Calculated properties

Li$_3$Mn$_2$Sc$_3$O$_8$ in #156 was studied in r2SCAN+U, where its theoretical lowest direct bandgap equals 1.90 eV.
Ta$_{14}$Os$_2$PdSe$_2$ in #139 (spin polarization neglected) was studied in r2SCAN+rVV10, where its formation enthalpy equals -0.28 eV per atom.
ScZrSi$_2$ in #31 was studied in DFT (r2SCAN), where its average volume per atom equals 17.8 Å³ per atom.
Within r2SCAN+rVV10, CsSc(SH)$_4$ in #82 is found to have a magnetic moment per atom of 0.00 μ_B/atom.
Within hybrid DFT (HSE06), LiBaP7 in P-1 is found to have a theoretical lowest direct bandgap of 2.72 eV.
Na$_2$Si$_3$O$_7$·H$_2$O in #14 was studied in r2SCAN+rVV10, where its volumetric mass density equals 2.40 g/cm^3, its energy relative to competing phases equals 8 meV/atom and its cohesive energy equals 5.42 eV per atom.
Within DFT (r2SCAN), BaSrBeP$_2$ in #12 is found to have an average volume per atom of 25.1 Å³ per atom.
K$_2$CS$_3$·2H$_2$O in #1 was studied in derived from G0W0@HSE06, where its G₀W₀ quasiparticle gap opening relative to HSE06 equals 1.66 eV.
Within r2SCAN+rVV10, KBrF$_6$ in #166 is found to have a theoretical E$_g$ of 4.04 eV.
Within DFT (r2SCAN), Th$_5$C$_2$As$_4$ in #87 is found to have a volumetric mass density of 9.27 g/cm^3, an energy relative to competing phases of 4 meV/atom, a cohesive energy of 6.42 eV per atom and a DOS at the Fermi level of 0.51 per eV per atom.
NaCdSb in Pnma was studied in r2SCAN+rVV10, where its modulus of rigidity (G) equals 17 GPa and its elastic modulus (E) equals 45 GPa.
BaMnZnAs$_2$ in #119 was studied in DFT (r2SCAN), where its magnetic moment per atom equals 0.00 μ_B/atom.